Calculated properties

GGA-PBE gives HfOS7Ti3 (Amm2) a highest zone-centre vibration of the computed cell of 498.9 cm⁻¹. DFT-LDA predicts that BaSrF4 (P4/mmm) has a highest zone-centre vibration of the computed cell of 360.7 cm⁻¹. PET-MAD-S 1.6 (machine-learned potential) gives NbO10Sb2V (Pm) a highest zone-centre vibration of the computed cell of 952.1 cm⁻¹. r²SCAN predicts that AlBP2 (P-4m2) has a highest zone-centre vibration of the computed cell of 671.8 cm⁻¹. GGA-PBE predicts that AgAs2AuO6 (C2/c) has a highest zone-centre vibration of the computed cell of 918.2 cm⁻¹. MACE-MPA-0 (machine-learned potential) predicts that GeHfN8Si4 (I-4) has a highest zone-centre vibration of the computed cell of 885.4 cm⁻¹. PET-OMat-S (machine-learned potential) gives Mg2S3Se3SnZn3 (P31m) a highest zone-centre vibration of the computed cell of 311.9 cm⁻¹. PBE+D3 gives BrClRb2 (P4/mmm) a highest zone-centre vibration of the computed cell of 94.62 cm⁻¹. GGA-PBEsol predicts that Ba2O12PbSrTi4 (I4/mmm) has a highest zone-centre vibration of the computed cell of 779.5 cm⁻¹. GFN1-xTB (tight binding) gives Al3GaP3As (Cm) a highest zone-centre vibration of the computed cell of 396.1 cm⁻¹. r²SCAN gives lanthanum scandium oxide (LaScO3) (P3m1) a highest zone-centre vibration of the computed cell of 681.0 cm⁻¹. GGA-PBEsol predicts that zinc-blende ZnS (F-43m) has a highest zone-centre vibration of the computed cell of 342.1 cm⁻¹. GGA-PBE gives InAlN2 (Pmn21) a highest zone-centre vibration of the computed cell of 703.9 cm⁻¹. PET-MAD-S 1.6 (machine-learned potential) predicts that a sheet of BiS6Sb3 has a highest zone-centre vibration of the computed cell of 347.8 cm⁻¹ and an energy of mixing from Sb2S3 and Bi2S3 as such sheets of 0.366 meV/atom. DFT-LDA predicts that S3Sb4Se3 (P2/m) has a highest zone-centre vibration of the computed cell of 261.0 cm⁻¹. GGA-PBE gives Mg6SeS2Te3 (P-62m) a highest zone-centre vibration of the computed cell of 346.4 cm⁻¹ and an energy of mixing from Mg2STe and Mg2SeTe in the P-6m2 structure of -0.106 meV/atom.